When W on Al's site in wurtzite AlN (P63mc) (net spin 1 μB at charge +2 and 2 μB at charge +1) is calculated with r²SCAN (remark: this method missed its lab check), the (2+/+) defect level above the top of the valence band is 1.77 eV and the (2+/+) defect level below the bottom of the conduction band is 3.14 eV.
When the reaction O-H* + TiCp(NMe2)3 → O-Ti(C5H5)(NMe2)2* + HNMe2 (first ligand exchange) on α-cristobalite SiO2(101) with 4.9 single silanols per nm² (1.63 nm² cell) is calculated with r²SCAN+rVV10 (remark: not checked against measurements; includes a rearrangement after desorption), the energy required to desorb the gaseous product is -0.17 eV.
We ran HSE06 on r²SCAN geometries on an O atom (bonded to 3 Ga; to 4 Ga without the defect; 2.50 Å from the defect) at an O vacancy holding one H (charge -1; as H on metal; the missing O was bonded to 3 Ga; nearest metals Ga at 1.4 Å, Ga at 1.9 Å, Ga at 2.0 Å, Ga at 3.2 Å and Ga at 3.5 Å) in indium gallium oxide (amorphous, 1 In per 5 Ga) (remark: such values missed their lab check; a learned potential made the glass; metals trap two of the electrons, and in HSE06 such forms are almost never as stable as charge +1; the sign means little, as η is near 1) and found that its electric quadrupole coupling constant C_Q of the O-17 nucleus is -5.46 MHz.
We ran rev-vdW-DF2 on the CH3CHCH2/RhAl(110) adsorption system (Al/Rh-terminated, 5.9 Al(CH3)/nm² preadsorbed) (1.01 nm² cell) (remark: this method missed its lab check on clean surfaces) and found that its ΔE_ads (negative for stable adsorption) is -0.20 eV.